Task: estimate the harmonic transition-state theory on RPBE//rev-vdW-DF2 result for the reaction NH3* → NH2* + H* on Mo(321) precovered with 3.6 N(CH3)2 per nm² (1.11 nm² cell) (remark: any barrier to entering the layer is left out).
Answer: log10 of the reactive sticking probability at 300 °C, assuming no blocking by the layer -9.0

Task: estimate the harmonic transition-state theory on rev-vdW-DF2 result for the reaction CH3CH(CH3)OH* → CH3C(CH3)OH* + H* on Ir(111) precovered with 1.9 (EtCp) per nm² (1.61 nm² cell) (remark: this method missed its lab check on clean surfaces' barriers; any barrier to entering the layer is left out; may be too fast, as any rise to the separated fragments isn't counted).
Answer: log10 of the reactive sticking probability at 300 °C, assuming no blocking by the layer -3.8

Task: estimate the harmonic transition-state theory on optB88-vdW//rev-vdW-DF2 result for the reaction AlH3(N(CH3)3)* → AlH3* + N(CH3)3* on Al-terminated Al3Ti(110) precovered with 7.1 CH3 per nm² (1.4 nm² cell) (remark: the same calculation in rev-vdW-DF2 missed its lab check on clean surfaces' barriers; the layer has a lower arrangement that the search missed; the search may have missed a lower arrangement of the layer; the layer is metastable; may be too fast, as any rise to the separated fragments isn't counted).
Answer: log10 of the reactive sticking probability at 300 °C, assuming no blocking by the layer -0.1

Q: What does harmonic transition-state theory on RPBE//rev-vdW-DF2 give for Rh(hfac)(CO)2(ads) → Rh(hfac)(CO)(ads) + CO(ads) on Rh(111) bearing 11.4 Al atoms per square nanometre (1.57 nm² cell, hfac: hexafluoroacetylacetonate) (remark: the layer has a lower arrangement that the search missed; the surface itself rearranges; the search may have missed a lower arrangement of the layer; may be too fast, as any rise to the separated fragments isn't counted)?
A: The common logarithm of the reaction probability per molecule striking the surface from the gas at 300 °C is 0.0.